DFT results

CsRb8AuO (Cmcm), wavelength: 633, thickness: 10 by r²SCAN => least plasma energy over polarisations 1.52 eV, ratio of the second-greatest to the greatest of the three principal plasma energies 0.95, width of the clear window above the lowest plasmon 1.07 eV, reflectance at 633 nm 49 %, plasmonic quality −ε1/ε2 at 633 nm 1.15, lightness L* 67